Q: What does r²SCAN+rVV10 give for a supported rhenium cluster of 5 atoms on uncovered CoSi2(111) (Si-Co-Si trilayer-terminated) (lowest flat-lying form) (remark: the flat form isn't level)?
A: The shortest Re-Re distance within the cluster is 2.42 Å, the shortest distance to a surface Si atom is 2.35 Å, the net Bader charge on the cluster is -1.33 e, the net Hirshfeld spin moment on the cluster is 1.1 μB and the adhesion energy against the free cluster frozen in this shape (positive if bound) is 21.58 eV.